DFT results

Compound, Symmetry, System, Theory, Theoretical bandgap energy [eV]
In2SnS, I-42d, +2.25% uniaxial strain along [110], r²SCAN, 0.00